crystal & symmetry & case & functional & result \\
\hline
Pb(001) on KCl(001) (rock salt structure) & - & - & r2SCAN+rVV10 & interfacial separation 3.56 angstrom \\
V7Co intermetallic & I4/mmm & - & r2SCAN + spin-orbit coupling & magnetocrystalline anisotropy constant -0.0034 MJ/m³; MAE -0.0021 meV per magnetic atom \\
scandium tungsten oxide Sc6WO12 & R-3 & tungsten-on-scandium antisite & r2SCAN with HSE06 band edges & unpaired electron number in the q = -3 state 2 \\
RbAu(SO4)2 & P-1 & recoil-free γ-ray resonance absorption by gold-197 & r²SCAN & nuclear quadrupole splitting of Au 0.84 mm/s; Vzz at the Au nucleus 7.70 ×10²¹ V/m²; gold electric field gradient (EFG) asymmetry parameter 0.38 \\